Calculated properties

VW2N3 in R32 by SevenNet-l3i5 (machine-learned potential) → bulk modulus 330 GPa